First-principles data

Task: estimate the r2SCAN+rVV10 result for a single W adatom on Mo(110) with Al in a quarter of its top layer (remark: the added element's arrangement is assumed).
Answer: shortest distance to an Mo atom at the most stable adsorption site 2.40 Å, adatom height at the lowest-energy site, relative to the outermost atom of the clean surface 1.61 Å, Bader charge q in the most favorable site -0.39 e and magnitude of the adatom's Hirshfeld magnetic moment (spin only) at the lowest-energy site 0.00 Bohr magnetons